Simulation summary

## Au3Sn (Cmcm)
r2SCAN+SOC results
DOS within ~0.4 eV of EF: 0.385 states/eV per atom

## PbSnSSe (Pm), neutral Pb-on-Sn antisite (next to 3 Se), 32-atom cell, from the pure elements
r2SCAN+rVV10+SOC results
remark: doubtful: it includes the strain energy of another functional's geometry
ΔEf: -0.09 eV

## InGaAl2P4 (P2221), Se substituting for P (next to 4 Al), 1 in 16
HSE06 hybrid DFT results
remark: doubtful: it includes the strain energy of another functional's geometry
energy of substitution: 0.83 eV

## PtPdNi2, (11-20)-cut slab, around 8 Å in thickness
DFT (PBEsol) results
net spin moment: 0.57 μB/atom

## tetragonal Pt3Al (P4/mbm, tetragonal), point defect Zr_Al, on 1 of 8 sublattice sites
r2SCAN meta-GGA results
lattice parameter a: 5.526 Å
unit cell dimension c: 7.818 Å
average of the 10 shortest interatomic distances from the doping site: 2.795 Å
ΔV/V (per-atom volumes): 1.173 %

## TiNb(1 1 0) slab (P4/mmm, tetragonal), 9.7 Å thick film
DFT (PBEsol) results
DOS within ~0.2 eV of EF: 1.615 states/eV per atom

## ZrBi(1 1 0) slab (P4/nmm, tetragonal), 11.2 Å thick film
DFT-LDA results
remark: doubtful: it includes the strain energy of another functional's geometry
surface energy σ: 0.90 J m-2

## Ti3NbGe5Si3 (P2, monoclinic), neutral point defect V_Ge (next to 8 Ge, 2 Nb, 1 Si and 3 Ti), 36-atom cell, chemical potentials of the pure elements
DFT-LDA results
remark: doubtful: it includes the strain energy of another functional's geometry
ΔEf: 2.13 eV